Simulation summary

formula; symmetry; case; theory; remark; result
Lu11Y5O24; C2; -; DFT (r2SCAN); signs depend on the cell's orientation; "piezo constant e34 -0.01 C/m2; piezo constant e36 0.01 C/m2"
TlAlSe2; I4/mcm; electrons; r²SCAN+SOC; The undoped crystal's own electrons and holes change the coefficient by 10 μV/K or more up to 10¹⁸ per cm³ at 900 K, and the second set's often at heavier doping and lower temperature too. Those values hang on the gap, and on giving electrons and holes the same relaxation time. r2SCAN usually makes a gap too narrow. HSE06 gives these bands a gap of 0.79 eV; "highest power factor normalised by the relaxation time at room temperature 2.8 ×10¹⁰ W/(m K² s); highest power factor normalised by the relaxation time at 600 K 10 ×10¹⁰ W/(m K² s); highest power factor normalised by the relaxation time at 900 K 21 ×10¹⁰ W/(m K² s)"
Ag₂SeSiTe₂; No. 36; valence-band holes; HSE06+SOC; -; "highest power factor normalised by the relaxation time at room temperature 5.4 ×10¹⁰ W/(m K² s); highest power factor normalised by the relaxation time at 600 K 16 ×10¹⁰ W/(m K² s); highest power factor normalised by the relaxation time at 900 K 28 ×10¹⁰ W/(m K² s)"
Sr3Ga2N4; C2/c; at 600 K; DFT (r2SCAN); -; "cutoff frequency for 50% of the phonon heat transport 55 cm⁻¹; cutoff frequency for 90% of the phonon heat transport 167 cm⁻¹"